At the hybrid DFT (HSE06) level, Al6N2P3As (space group P3m1) shows a mean atomic volume of 17.2 Å^3/atom.